Calculated properties

* Pca2_1 ZrO2 (100) slab in vacuum (4 cation layers), polarization along c, H2O adsorbed on both sides, 2 per side per 26 Å² surface cell: one-shot HSE06 on r2SCAN+rVV10 orbitals and geometries (remark: the same calculation in r2SCAN+rVV10 missed its lab check) surface formation energy (mean of both faces, relative to the crystal and free H2O at 0 K) -0.01 J/m², total-energy change on adsorption per H2O added to the pristine slab (negative if stabilizing) -1.416 eV
* a free-standing (001) film of 6 cation layers cut from polar orthorhombic (Pca21) HfO2, polar axis c, at -3% biaxial strain, with 1 × (OH⁻ added on the positive face and H⁺ added on the negative face) per 25 Å² cell: LDA on r2SCAN+rVV10 geometries (remark: not checked against measurements) surface formation energy (mean of both faces, relative to the equally strained crystal and free H2O at 0 K) 1.38 J/m², energy relative to the bulk monoclinic (P21/c) phase without strain and free H2O at 0 K 452.8 meV per cation, E_bulk(parent crystal, same strain) − E_bulk(monoclinic P21/c, unstrained) 100.3 meV per cation